Simulation summary

crystal; symmetry; system; method; E_form [eV]
AlIrRuTi; P4mm; neutral antisite ruthenium on the iridium sublattice, 32-atom cell, from the pure elements; GGA-PBEsol; 0.02